1. gas-phase dissociative ionization e⁻ + InMe2(PH3) → InMe(PH3)⁺ + CH3 + 2 e⁻: CCSD(T)//ωB97X-D3(BJ) (remark: not checked against measurements) minimum energy thermochemically required for the reaction at 0 K 8.04 eV
2. gaseous Hf(SiMe3)Cl3, name: trichloro(trimethylsilyl)hafnium: binary-encounter-Bethe (BEB) theory on Hartree-Fock orbitals with an ωB97M-V threshold (remark: not checked against measurements; Hartree-Fock's electronic state may differ from DFT's) total electron impact ionisation cross-section at 70 eV 24.6 Å², total electron impact ionisation cross-section at 100 eV 23.6 Å², total electron impact ionisation cross-section at 200 eV 18.4 Å², total electron impact ionisation cross-section at 500 eV 10.6 Å², total electron impact ionisation cross-section at 1000 eV 6.36 Å²